Computed values

formula; system; functional; remark; result
a-InGaZnO (In:Ga:Zn = 5:1:3); metal with a share of the trapped electrons at an O vacancy (charge 0); r2SCAN; "such values missed their lab check, which had only other elements; a learned potential made the glass; some sites may ionize in a larger cell; some sites aren't minima in HSE06"; "average absolute ¹¹⁵In quadrupole coupling constant C_Q over 22 sites occupied by In 203 MHz; ¹¹⁵In C_Q magnitude (min. of 22 In sites) 88 MHz; ¹¹⁵In nuclear quadrupole coupling constant C_Q (absolute value, maximum over 22 indium sites) 373 MHz; variability (1 SD) in the magnitude of the ¹¹⁵In QCC (C_Q) across 22 In-occupied sites 73 MHz; absolute value of C_Q(¹¹⁵In), averaged over the 9 sites with 4-fold oxygen coordination 209 MHz"
amorphous In-Zn oxide (In:Zn = 2:1); metal atom (of those within 4 Å) whose 1s level changes most at an O vacancy (charge +2); LAK on r²SCAN geometries; "such values missed their lab check, which had only other elements; a learned potential made the glass; some sites aren't minima in HSE06; some sites include a lasting rearrangement of the glass"; "average absolute ¹¹⁵In quadrupole coupling constant C_Q over 24 sites occupied by In 247 MHz; ¹¹⁵In C_Q magnitude (min. of 24 In sites) 133 MHz; ¹¹⁵In nuclear quadrupole coupling constant C_Q (absolute value, maximum over 24 indium sites) 412 MHz; variability (1 SD) in the magnitude of the ¹¹⁵In QCC (C_Q) across 24 In-occupied sites 70 MHz; absolute value of C_Q(¹¹⁵In), averaged over the 5 sites with 4-fold oxygen coordination 230 MHz; absolute value of C_Q(¹¹⁵In), averaged over the 16 sites with 5-fold oxygen coordination 261 MHz"
In2O3 with an amorphous structure; "metal with a share of the trapped electrons at an O vacancy holding one H (charge -1; with two electrons trapped on metals)"; r2SCAN; "such values missed their lab check, which had only other elements; a learned potential made the glass; most sites may ionize in a larger cell; some sites aren't minima in HSE06; some sites include a lasting rearrangement of the glass; most sites are probably less stable than at charge +1"; "average absolute ¹¹⁵In quadrupole coupling constant C_Q over 17 sites occupied by In 221 MHz; ¹¹⁵In C_Q magnitude (min. of 17 In sites) 77 MHz; ¹¹⁵In nuclear quadrupole coupling constant C_Q (absolute value, maximum over 17 indium sites) 376 MHz; variability (1 SD) in the magnitude of the ¹¹⁵In QCC (C_Q) across 17 In-occupied sites 70 MHz; absolute value of C_Q(¹¹⁵In), averaged over the 3 sites with 3-fold oxygen coordination 312 MHz; absolute value of C_Q(¹¹⁵In), averaged over the 8 sites with 4-fold oxygen coordination 215 MHz"
amorphous In-Ga oxide (In:Ga = 3:1); nearest metal to an H on metal at an O vacancy holding two H (charge 0); HSE06 on r²SCAN geometries; "such values missed their lab check, which had only other elements; a learned potential made the glass"; "average absolute ¹¹⁵In quadrupole coupling constant C_Q over 7 sites occupied by In 190 MHz; ¹¹⁵In C_Q magnitude (min. of 7 In sites) 80 MHz; ¹¹⁵In nuclear quadrupole coupling constant C_Q (absolute value, maximum over 7 indium sites) 249 MHz; variability (1 SD) in the magnitude of the ¹¹⁵In QCC (C_Q) across 7 In-occupied sites 59 MHz"
low-density a-InGaZnO4 model with ρ = 5.53 g·cm⁻³; metal with a share of the trapped electrons at an O vacancy (charge 0); r2SCAN; "such values missed their lab check, which had only other elements; a learned potential made the glass; some sites may ionize in a larger cell; some sites include a lasting rearrangement of the glass"; "average absolute ¹¹⁵In quadrupole coupling constant C_Q over 26 sites occupied by In 266 MHz; ¹¹⁵In C_Q magnitude (min. of 26 In sites) 91 MHz; ¹¹⁵In nuclear quadrupole coupling constant C_Q (absolute value, maximum over 26 indium sites) 432 MHz; variability (1 SD) in the magnitude of the ¹¹⁵In QCC (C_Q) across 26 In-occupied sites 85 MHz"